Compound  Space group  Case  Functional  Remark  Result
C  Fd-3m  Si on C's site, neutral  DFT-PBEsol  -  radial distance R of the 4 nearest C atoms from Si 1.72 Å; k_stretch(Si–C) for the 4 nearest C atoms 28.8 eV/Å²
4H-SiC  -  Se-for-C substitution, polytype 4H, site C_h, q = +2, N_def = 1E20 cm^-3, T = 300 K, BTE-RTA, carrier scattering excluded  r2SCAN + T-matrix and Boltzmann transport  this method missed its lab check on dopants that give free carriers; the defect's scattering is probably a little low  frequency below which phonons carry 50% of the heat 2.6 THz; phonon mean-free-path threshold below which 50% of heat conduction occurs 1600 nm
amorphous SiBCN with 8% H (modelled as Si28B24N54C8H10)  -  one H2O molecule, at one cell's bottleneck, in a ring of 3 Si, 4 B, 1 C and 6 N atoms, centred 1.63 Å from the nearest atom of the undisturbed glass, closest contact H to N 1.64 Å  transition-state theory on r2SCAN+rVV10  not checked against measurements; the glass is a bond-switching model; for the intact gas, which may also react with the glass; uncertain by an order of magnitude or more; a real film may be far more permeable  base-10 logarithm of the gas permeability of that cell in mol/(m·s·Pa) at 200 °C in the dilute limit -25.5; base-10 logarithm of the gas permeability of that cell in mol/(m·s·Pa) at 400 °C in the dilute limit -22.7
*CH3C(C)CH2 → *CH3C(C)CH + *H over Ni(111)  -  -  rev-vdW-DF2  this method missed its lab check  Ea from the adsorbed reactant 0.51 eV
dissociation of SiI3CH3* into SiI2CH3* and I* on the Si-terminated TiSi(210) surface (lattice parameters b < c < a)  -  -  rev-vdW-DF2  this method missed its lab check; the saddle is mainly another motion than the bond's breaking  TS energy vs. gas-phase reactant -1.96 eV
beta-Si3N4  P6_3/m  missing Si atom, total magnetic moment 1 μB for q = -1 and 0 μB for q = -2  HISS  such values missed their lab check  vertical photoluminescence energy for electron capture at charge -1 3.29 eV; vertical excitation energy from the defect level to the CBM, initial charge state -2 5.40 eV; vertical optical emission energy, defect to valence band, charge -2 before capture 1.23 eV; vertical photoionisation energy for hole release from charge state -1 3.34 eV
C–F bond cleavage in chemisorbed CF, leaving C and F adatoms on Ru(0001)  -  -  rev-vdW-DF2  not checked against measurements  reaction energy for separately adsorbed reactants and products -0.33 eV
Si(100)-(2×1), with one H on each dimer atom  -  band of the symmetric C-H stretch of CH3 bonded to O (2 modes per cell) at the reacting site after the step Si-H* + Si(nPr)(OMe)3 → Si-Si(nPr)(OMe)2* + MeOH, 1.2 nm² cell  rev-vdW-DF2  the product may have lower forms  intensity-weighted centroid of the harmonic frequencies 2886 cm⁻¹
amorphous In-Ga oxide (In:Ga = 1:5)  -  O atom (bonded to 1 In and 2 Ga at 1.84 to 2.15 Å), defect-free, quenched sample 2  HSE06 on r2SCAN geometries  such values missed their lab check; a learned potential made the glass  ¹⁷O QCC (C_Q) 4.79 MHz
Ti(NH)Cl4 adsorbed on N/Ti-terminated TiN(100)  -  -  rev-vdW-DF2  this method missed its lab check  reaction energy to form it from solid titanium and gaseous HCl, NH3 and H2 -8.32 eV
interstitial H in amorphous In-Ga-Zn oxide (In:Ga:Zn = 1:2:1)  -  171-atom sample no. 3, Fermi level at the conduction band minimum, against ½H2  HSE06 (relaxed in HSE06)  a learned potential made the glass; the activation energy is too high, to judge by measurements  E_f + Em (lowest formation energy, long-range migration barrier), q = +1 0.62 eV
polar orthorhombic (Pca21) Hf0.5Zr0.5O2 with Er on 6.25% of the cation sites and compensating vacancies on 1.56% of the O sites  -  stress-free, one quasi-random Hf15Zr15Er2O63 cell  r2SCAN+rVV10  not checked against measurements  a-axis length 5.261 Å; cell length b 5.054 Å; c-axis lattice constant 5.089 Å